- In2PtPd3Ca4 in P1: r2SCAN+SOC (remark: doubtful: it includes the strain energy of another functional's geometry) energy of mixing from Ca2Pt2In and Ca2Pd2In in the C2/c structure -2.122 meV/atom